Calculated properties

When Co2AgCu2 (No. 107) is calculated with SCAN+rVV10 (remark: doubtful: it includes the strain energy of another functional's geometry), the enthalpy of formation is 0.1 eV per atom.
We ran LDA on Ba4Sn2Sb5 (No. 10) (remark: doubtful: it includes the strain energy of another functional's geometry) and found that its enthalpy of formation is -0.8 eV per atom.